{"compound": "gas-phase dissociative ionization e⁻ + BMe3(OH2) → BMe3⁺ + H2O + 2 e⁻", "method": "CCSD(T)//ωB97X-D3(BJ)", "remark": "not checked against measurements", "thermodynamic threshold energy at 0 K [eV]": 10.01}
{"compound": "the gas-phase dissociative ionization e⁻ + NClBr → NBr⁺ + Cl + 2 e⁻", "method": "r2SCAN-D4//ωB97X-D3(BJ)", "remark": "not checked against measurements", "thermodynamic threshold energy at 0 K [eV]": 12.74}
{"compound": "gas-phase dissociative electron attachment e⁻ + SiMeF2 → SiMeF⁻ + F", "method": "ωB97M-V//ωB97X-D3(BJ)", "remark": "not checked against measurements", "thermodynamic threshold energy at 0 K [eV]": 4.75}
{"compound": "NH₂⁻ formation from InF(NH₂) by gas-phase DEA with loss of neutral InF", "method": "ωB97M-V//ωB97X-D3(BJ)", "remark": "not checked against measurements", "thermodynamic threshold energy at 0 K [eV]": 0.15}
{"compound": "gas-phase dissociative electron attachment e⁻ + GaH2(NHMe) → GaH(NHMe) + H⁻", "method": "B2GP-PLYP-D3(BJ)//ωB97X-D3(BJ)", "remark": "not checked against measurements", "thermodynamic threshold energy at 0 K [eV]": 2.91}
{"compound": "gas-phase ion-pair formation e⁻ + InMe2(NSi2H6) → InMe(NSi2H6)⁺ + CH3⁻ + e⁻", "method": "B2GP-PLYP-D3(BJ)//ωB97X-D3(BJ)", "remark": "not checked against measurements", "thermodynamic threshold energy at 0 K [eV]": 8.97}
{"compound": "NH₂⁻ formation from MoCl₅(NH₂) by gas-phase DEA with loss of neutral MoCl₅", "method": "B2GP-PLYP-D3(BJ)//ωB97X-D3(BJ)", "remark": "not checked against measurements", "thermodynamic threshold energy at 0 K [eV]": 1.09}
{"compound": "the gas-phase dissociative electron attachment e⁻ + MoF3Cl3 → MoF3Cl2⁻ + Cl", "method": "r2SCAN-D4//ωB97X-D3(BJ)", "remark": "not checked against measurements", "thermodynamic threshold energy at 0 K [eV]": -1.22}
{"compound": "the gas-phase ion-pair formation e⁻ + RhCp(NCMe) → RhCp⁻ + MeCN⁺ + e⁻", "system": "NCMe: acetonitrile", "method": "PBE0-D3(BJ)//ωB97X-D3(BJ)", "remark": "not checked against measurements", "thermodynamic threshold energy at 0 K [eV]": 12.32}
{"compound": "gas-phase dissociative electron attachment e⁻ + InEtCl → InEt + Cl⁻", "method": "PBE0-D3(BJ)//ωB97X-D3(BJ)", "remark": "not checked against measurements", "thermodynamic threshold energy at 0 K [eV]": -0.55}
{"compound": "gas-phase ion-pair formation e⁻ + ScH(vinyl)2 → Sc(vinyl)2⁺ + H⁻ + e⁻", "method": "CCSD(T)//ωB97X-D3(BJ)", "remark": "not checked against measurements", "thermodynamic threshold energy at 0 K [eV]": 8.10}
{"compound": "gas-phase ion-pair formation e⁻ + Ir(EtCp)2 → Ir(EtCp)⁺ + EtCp⁻ + e⁻", "method": "ωB97M-V//ωB97X-D3(BJ)", "remark": "not checked against measurements", "thermodynamic threshold energy at 0 K [eV]": 9.16}
{"compound": "the gas-phase dissociative ionization e⁻ + C2F5CH2OH → C2F5⁺ + CH2OH + 2 e⁻", "system": "parent molecule: 2,2,3,3,3-pentafluoro-1-propanol", "method": "ωB97M-V//ωB97X-D3(BJ)", "thermodynamic threshold energy at 0 K [eV]": 13.09}
{"compound": "gas-phase dissociative electron attachment e⁻ + IrCp(CNMe) → Ir(CNMe) + Cp⁻", "system": "CNMe: methyl isocyanide", "method": "r2SCAN-D4//ωB97X-D3(BJ)", "remark": "not checked against measurements; a ground state's spin is unsure", "thermodynamic threshold energy at 0 K [eV]": 1.48}
{"compound": "gas-phase dissociative ionization e⁻ + SiCl(OMe)3 → SiCl(OMe)2⁺ + OCH3 + 2 e⁻", "method": "r2SCAN-D4//ωB97X-D3(BJ)", "remark": "not checked against measurements", "thermodynamic threshold energy at 0 K [eV]": 11.68}
{"compound": "the gas-phase ion-pair formation e⁻ + SnMe2(tBu) → SnMe2⁻ + tBu⁺ + e⁻", "method": "r2SCAN-D4//ωB97X-D3(BJ)", "remark": "not checked against measurements", "thermodynamic threshold energy at 0 K [eV]": 7.06}
{"compound": "gas-phase negative ion formation via e⁻ + ReO₃Br → ReO₂Br⁻ + O", "method": "PBE0-D3(BJ)//ωB97X-D3(BJ)", "remark": "not checked against measurements", "thermodynamic threshold energy at 0 K [eV]": 3.46}
{"compound": "gas-phase EI fragmentation pathway Ti(SH)₃ + e⁻ → [Ti(SH)₂]⁺ + SH + 2e⁻", "method": "B2GP-PLYP-D3(BJ)//ωB97X-D3(BJ)", "remark": "not checked against measurements", "thermodynamic threshold energy at 0 K [eV]": 10.87}
{"compound": "the gas-phase dissociative ionization e⁻ + InOBr → InO⁺ (as loosely held pieces) + Br + 2 e⁻", "method": "CCSD(T)//ωB97X-D3(BJ)", "remark": "not checked against measurements; a large triples correction", "thermodynamic threshold energy at 0 K [eV]": 11.67}
{"compound": "the gas-phase dissociative ionization e⁻ + SbF2Cl → SbF2⁺ + Cl + 2 e⁻", "method": "PBE0-D3(BJ)//ωB97X-D3(BJ)", "remark": "not checked against measurements", "thermodynamic threshold energy at 0 K [eV]": 12.31}
{"compound": "reaction MgH(OH)(g) + e⁻ → MgH⁺(g) + OH⁻(g) + e⁻", "method": "CCSD(T)//ωB97X-D3(BJ)", "remark": "not checked against measurements", "thermodynamic threshold energy at 0 K [eV]": 9.96}
{"compound": "gas-phase negative ion formation via e⁻ + TaF₃(NH₂) → TaF₂(NH₂)⁻ + F", "method": "CCSD(T)//ωB97X-D3(BJ)", "remark": "not checked against measurements", "thermodynamic threshold energy at 0 K [eV]": 5.02}
{"compound": "gas-phase dissociative ionization e⁻ + Ir(acac)(C4H6) → Ir(C4H6)⁺ + acac + 2 e⁻", "system": "acac: acetylacetonato, ligand: butadiene", "method": "r2SCAN-D4//ωB97X-D3(BJ)", "remark": "not checked against measurements", "thermodynamic threshold energy at 0 K [eV]": 11.57}
{"compound": "gas-phase ion-pair formation e⁻ + SnMe3(SiH3) → SnMe2(SiH3)⁺ + CH3⁻ + e⁻", "method": "CCSD(T)//ωB97X-D3(BJ)", "remark": "not checked against measurements", "thermodynamic threshold energy at 0 K [eV]": 9.33}